Within rev-vdW-DF2, W in place of one Mo atom 5.0 Å below the Si-terminated tetragonal MoSi2(112) surface is found to have a perpendicular height of tungsten measured from the outermost atoms of the clean surface of -5.04 Å, a displacement Δr of W from its nominal lattice site of 0.00 Å, a r(W–nearest Si) of 2.57 Å, an AIM atomic charge q_W of 0.05 e and a max. host atom displacement of 0.06 Å.

Within rev-vdW-DF2, a single W_Ru defect in the first atomic layer of Al/Ru-terminated RuAl(110) is found to have a perpendicular height of tungsten measured from the outermost atoms of the clean surface of -0.29 Å, a displacement Δr of W from its nominal lattice site of 0.27 Å, a r(W–nearest Ru) of 2.51 Å, a r(W–nearest Al) of 2.62 Å, an AIM atomic charge q_W of -0.15 e and a max. host atom displacement of 0.29 Å.

Within rev-vdW-DF2, tungsten incorporated at one Si lattice site 5.6 Å beneath the ZrSi2(021) surface (Si-terminated) (axes c < a < b, W relaxes off the site) is found to have a perpendicular height of tungsten measured from the outermost atoms of the clean surface of -5.91 Å, a displacement Δr of W from its nominal lattice site of 0.83 Å, a r(W–nearest Si) of 2.66 Å, a r(W–nearest Zr) of 2.74 Å, an AIM atomic charge q_W of -0.25 e and a max. host atom displacement of 0.44 Å.

Within rev-vdW-DF2, W-substituted Pt(111) (one host atom replaced in the top layer) is found to have a perpendicular height of tungsten measured from the outermost atoms of the clean surface of -0.19 Å, a displacement Δr of W from its nominal lattice site of 0.19 Å, a r(W–nearest Pt) of 2.61 Å, an AIM atomic charge q_W of 1.27 e and a max. host atom displacement of 0.09 Å.

Within rev-vdW-DF2, tungsten incorporated at one Si lattice site 4.5 Å beneath the IrSi(011) surface (Si-terminated) (axes b < a < c) (remark: a whole plane shifted sideways, so it may depend on the slab's size) is found to have a perpendicular height of tungsten measured from the outermost atoms of the clean surface of -4.49 Å, a displacement Δr of W from its nominal lattice site of 0.52 Å, a r(W–nearest Ir) of 2.44 Å, a r(W–nearest Si) of 2.88 Å, an AIM atomic charge q_W of 1.18 e and a max. host atom displacement of 0.58 Å.

Within rev-vdW-DF2, W in place of one Ti atom 5.1 Å below the Si/Ti-terminated Ti5Si3(0001) surface is found to have a perpendicular height of tungsten measured from the outermost atoms of the clean surface of -5.12 Å, a displacement Δr of W from its nominal lattice site of 0.11 Å, a r(W–nearest Si) of 2.57 Å, a r(W–nearest Ti) of 3.05 Å, an AIM atomic charge q_W of -0.30 e and a max. host atom displacement of 0.08 Å.

a single tungsten solute atom on a substitutional site 4.6 Å below the (100) surface of molybdenum was studied in rev-vdW-DF2, where its perpendicular height of tungsten measured from the outermost atoms of the clean surface equals -4.59 Å, its displacement Δr of W from its nominal lattice site equals 0.00 Å, its r(W–nearest Mo) equals 2.72 Å, its AIM atomic charge q_W equals -0.13 e and its max. host atom displacement equals 0.01 Å.

Within rev-vdW-DF2, a single tungsten solute atom on a substitutional site 4.3 Å below the (111) surface of rhodium is found to have a perpendicular height of tungsten measured from the outermost atoms of the clean surface of -4.33 Å, a displacement Δr of W from its nominal lattice site of 0.01 Å, a r(W–nearest Rh) of 2.66 Å, an AIM atomic charge q_W of 1.08 e and a max. host atom displacement of 0.05 Å.

Within rev-vdW-DF2, one tungsten atom incorporated on the titanium sublattice of C54-type TiSi2 at 1.8 Å below the silicon-terminated (111) face (axes a < b < c) (remark: the clean surface is partly reconstructed) is found to have a perpendicular height of tungsten measured from the outermost atoms of the clean surface of -1.93 Å, a displacement Δr of W from its nominal lattice site of 0.18 Å, a r(W–nearest Si) of 2.55 Å, an AIM atomic charge q_W of 0.14 e and a max. host atom displacement of 0.22 Å.

Within rev-vdW-DF2, W in place of one Si atom 0.6 Å below the Ni-terminated δ-Ni2Si(100) surface (axes b < a < c) is found to have a perpendicular height of tungsten measured from the outermost atoms of the clean surface of -1.14 Å, a displacement Δr of W from its nominal lattice site of 0.53 Å, a r(W–nearest Ni) of 2.39 Å, a r(W–nearest Si) of 2.90 Å, an AIM atomic charge q_W of 0.70 e and a max. host atom displacement of 0.20 Å.

W in place of one Al atom 4.1 Å below the Al/Co-terminated CoAl(110) surface was studied in rev-vdW-DF2, where its perpendicular height of tungsten measured from the outermost atoms of the clean surface equals -4.08 Å, its displacement Δr of W from its nominal lattice site equals 0.04 Å, its r(W–nearest Co) equals 2.43 Å, its r(W–nearest Al) equals 2.86 Å, its AIM atomic charge q_W equals 0.30 e and its max. host atom displacement equals 0.08 Å.

tungsten incorporated at one Si lattice site 4.6 Å beneath the NiSi2(111) surface (Si-terminated) (W relaxes off the site) was studied in rev-vdW-DF2, where its perpendicular height of tungsten measured from the outermost atoms of the clean surface equals -2.23 Å, its displacement Δr of W from its nominal lattice site equals 2.39 Å, its r(W–nearest Si) equals 2.47 Å, its r(W–nearest Ni) equals 2.73 Å, its AIM atomic charge q_W equals 0.09 e and its max. host atom displacement equals 0.31 Å.

the Al3Ta(110) slab with one W atom substituted at the Ta site 1.3 Å below its Al-terminated surface was studied in rev-vdW-DF2, where its perpendicular height of tungsten measured from the outermost atoms of the clean surface equals -1.34 Å, its displacement Δr of W from its nominal lattice site equals 0.08 Å, its r(W–nearest Al) equals 2.62 Å, its AIM atomic charge q_W equals -2.37 e and its max. host atom displacement equals 0.04 Å.

Within rev-vdW-DF2, W substituting for one Ni atom at a depth of 0.3 Å in Ni/Si-terminated NiSi(111) (axes b < a < c, W relaxes off the site) is found to have a perpendicular height of tungsten measured from the outermost atoms of the clean surface of -0.67 Å, a displacement Δr of W from its nominal lattice site of 1.47 Å, a r(W–nearest Si) of 2.39 Å, a r(W–nearest Ni) of 2.68 Å, an AIM atomic charge q_W of 0.14 e and a max. host atom displacement of 0.99 Å.

Within rev-vdW-DF2, a single tungsten solute atom on a substitutional site 4.7 Å below the (111) surface of aluminum is found to have a perpendicular height of tungsten measured from the outermost atoms of the clean surface of -4.81 Å, a displacement Δr of W from its nominal lattice site of 0.11 Å, a r(W–nearest Al) of 2.78 Å, an AIM atomic charge q_W of -2.33 e and a max. host atom displacement of 0.16 Å.

Within rev-vdW-DF2, W substituting for one Al atom at a depth of 4.2 Å in Al/Ni-terminated NiAl(110) is found to have a perpendicular height of tungsten measured from the outermost atoms of the clean surface of -4.12 Å, a displacement Δr of W from its nominal lattice site of 0.05 Å, a r(W–nearest Ni) of 2.48 Å, a r(W–nearest Al) of 2.89 Å, an AIM atomic charge q_W of 0.32 e and a max. host atom displacement of 0.07 Å.